DFT results

compound  system  theory  remark  lower limit of log10(uptake rate on TiN(100) / uptake rate on HfO₂) at 350 °C  upper bound of the log10 uptake-rate ratio of TiN(100) to HfO₂ at 350 °C
bare TiN(100) versus amorphous HfO2 with 6.7 OH per nm²  initial uptake of tetrakis(tert-butoxo)hafnium with no inhibitor, precursor at 10 Pa  transition-state theory on rev-vdW-DF2//r2SCAN+rVV10 (no better than guessing on published processes)  this method missed its lab check on sticking probabilities; first steps on ideal surfaces, not a film's selectivity; one patch of a glass that a learned potential made; the limits are for a further step that takes 1 s or no time; this approach missed its lab check on selectivity; uptake on TiN(100) may be too high  -7.0  0.3